Simulation summary

1. Ti-Ni-Ir compound TiNiIr (P63/mmc, No. 194): r2SCAN superconducting gap parameter Δ 0.052 meV, London penetration depth λ_L 56 nm, ξ 1000 nm, renormalized Sommerfeld coefficient γ_0(1 + λ_ep) 6.7 mJ/(K² mol of formula units), DOS at E_F summed over both spin channels 0.68 per eV per atom, plasma energy ħω_p 4.2 eV
2. Zr6RuTe2 (P-62m): r2SCAN superconducting gap parameter Δ 0.31 meV, relative width of the superconducting gap distribution 90 %, London penetration depth λ_L 71 nm, ξ 170 nm, renormalized Sommerfeld coefficient γ_0(1 + λ_ep) 22 mJ/(K² mol of formula units), DOS at E_F summed over both spin channels 0.65 per eV per atom